Computed values

| Crystal | Symmetry | Theory | Result |
|---|---|---|---|
| CsGdZnO3 | Cmcm | DFT (r2SCAN) | number of electrons in occupied 3d states per Zn atom 9.9; occupied Zn 3d band center relative to the valence band maximum -5.15 eV; number of electrons in occupied 2p states per O atom 5.1; occupied O 2p band center relative to the valence band maximum -1.64 eV |
| CrNbN | P4/nmm, tetragonal | DFT (r2SCAN) | number of electrons in occupied 3d states per Cr atom 5.0; centre of gravity of the occupied Cr 3d states with respect to the Fermi energy -2.37 eV; number of electrons in occupied 4d states per Nb atom 3.6; centre of gravity of the occupied Nb 4d states with respect to the Fermi energy -4.06 eV; number of electrons in occupied 2p states per N atom 4.1; centre of gravity of the occupied N 2p states with respect to the Fermi energy -5.95 eV |
| Na2BiMoF8 | P2/m, monoclinic | r2SCAN+U | number of electrons in occupied 6s states per Bi atom 1.9; occupied Bi 6s band center relative to the valence band maximum -9.04 eV; number of electrons in occupied 6p states per Bi atom 0.9; occupied Bi 6p band center relative to the valence band maximum -5.75 eV; number of electrons in occupied 4d states per Mo atom 3.8; occupied Mo 4d band center relative to the valence band maximum -2.39 eV |
| Rb3CeF6 | P21/c | r2SCAN+U | number of electrons in occupied 2p states per F atom 5.7; occupied F 2p band center relative to the valence band maximum -5.27 eV |
| BaHfSi3O9 | P-6c2, hexagonal | DFT (r2SCAN) | number of electrons in occupied 5p states per Ba atom 5.9; occupied Ba 5p band center relative to the valence band maximum -10.42 eV; number of electrons in occupied 5d states per Hf atom 1.7; occupied Hf 5d band center relative to the valence band maximum -3.27 eV; number of electrons in occupied 3p states per Si atom 0.9; occupied Si 3p band center relative to the valence band maximum -4.29 eV |
| EuAu2Al2 | P4/nmm | DFT (r2SCAN) | number of electrons in occupied 3p states per Al atom 2.3; centre of gravity of the occupied Al 3p states with respect to the Fermi energy -3.12 eV |
| MgNbRuGa | F-43m | DFT (r2SCAN) | number of electrons in occupied 4d states per Nb atom 4.5; occupied Nb 4d band center relative to the valence band maximum -2.16 eV; number of electrons in occupied 4d states per Ru atom 7.4; occupied Ru 4d band center relative to the valence band maximum -2.36 eV; number of electrons in occupied 4s states per Ga atom 1.2; occupied Ga 4s band center relative to the valence band maximum -7.33 eV |
| NbBi | Pmma, orthorhombic | r2SCAN+rVV10 | number of electrons in occupied 4d states per Nb atom 4.3; centre of gravity of the occupied Nb 4d states with respect to the Fermi energy -2.09 eV; number of electrons in occupied 6s states per Bi atom 1.8; centre of gravity of the occupied Bi 6s states with respect to the Fermi energy -10.90 eV; number of electrons in occupied 6p states per Bi atom 3.2; centre of gravity of the occupied Bi 6p states with respect to the Fermi energy -2.83 eV |
| C30H48O2 | P-1 | r2SCAN+rVV10 | number of electrons in occupied 2p states per C atom 3.0; occupied C 2p band center relative to the valence band maximum -4.97 eV; number of electrons in occupied 1s states per H atom 0.7; occupied H 1s band center relative to the valence band maximum -5.27 eV; number of electrons in occupied 2p states per O atom 4.3; occupied O 2p band center relative to the valence band maximum -5.06 eV |
| Ti2Ni2SnSb | R3m | DFT (r2SCAN) | number of electrons in occupied 5p states per Sn atom 3.3; centre of gravity of the occupied Sn 5p states with respect to the Fermi energy -3.63 eV; number of electrons in occupied 5s states per Sb atom 1.6; centre of gravity of the occupied Sb 5s states with respect to the Fermi energy -11.16 eV; number of electrons in occupied 5p states per Sb atom 3.8; centre of gravity of the occupied Sb 5p states with respect to the Fermi energy -4.59 eV |
| V3Rh4Ga | P2_1, monoclinic | DFT (r2SCAN) | number of electrons in occupied 4p states per Ga atom 2.4; centre of gravity of the occupied Ga 4p states with respect to the Fermi energy -3.97 eV |
| ScTaNi2Sn2 | Pmn2_1, orthorhombic | DFT (r2SCAN) | number of electrons in occupied 3d states per Sc atom 1.9; occupied Sc 3d band center relative to the valence band maximum -1.79 eV; number of electrons in occupied 5d states per Ta atom 4.0; occupied Ta 5d band center relative to the valence band maximum -2.37 eV; number of electrons in occupied 3d states per Ni atom 8.8; occupied Ni 3d band center relative to the valence band maximum -2.30 eV |
| inverse perovskite Nd3PbN | - | r2SCAN+rVV10 | number of electrons in occupied 5d states per Nd atom 2.0; centre of gravity of the occupied Nd 5d states with respect to the Fermi energy -2.23 eV; number of electrons in occupied 6s states per Pb atom 1.5; centre of gravity of the occupied Pb 6s states with respect to the Fermi energy -9.06 eV; number of electrons in occupied 6p states per Pb atom 3.0; centre of gravity of the occupied Pb 6p states with respect to the Fermi energy -2.37 eV |
| CrAl6 | Cmcm, orthorhombic | DFT (r2SCAN) | number of electrons in occupied 3d states per Cr atom 5.6; centre of gravity of the occupied Cr 3d states with respect to the Fermi energy -1.75 eV; number of electrons in occupied 3p states per Al atom 2.1; centre of gravity of the occupied Al 3p states with respect to the Fermi energy -4.03 eV |
| BiMnPa2O8 | I-4, tetragonal | DFT (r2SCAN) | number of electrons in occupied 6s states per Bi atom 1.8; occupied Bi 6s band center relative to the valence band maximum -8.23 eV; number of electrons in occupied 6p states per Bi atom 1.1; occupied Bi 6p band center relative to the valence band maximum -4.89 eV; number of electrons in occupied 3d states per Mn atom 4.9; occupied Mn 3d band center relative to the valence band maximum -2.76 eV |
| CaPO3F·2H2O | P-1, triclinic | r2SCAN+rVV10 | number of electrons in occupied 2p states per F atom 5.5; occupied F 2p band center relative to the valence band maximum -4.97 eV |